Simulation summary

SiO2 on the polar faces of Al0.25Ga0.75N, model's only N atom bonded to three Al and one Ga in the Al0.25Ga0.75N in a stack | PBEsol on HSE06 geometries (remark: atoms' shifts narrowly missed their lab check; one small model of the interface) | initial-state N 1s binding-energy shift (relative to the mean line inside the Al0.25Ga0.75N): -0.24 eV
Si3N4/Al0.25Ga0.75N stack with interfaces on the polar Al0.25Ga0.75N faces, model's only N atom bonded to two Ga and one Al in the Al0.25Ga0.75N in a stack | PBEsol on HSE06 geometries (remark: atoms' shifts narrowly missed their lab check; one small model of the interface) | initial-state N 1s binding-energy shift (relative to the mean line inside the Al0.25Ga0.75N): -1.18 eV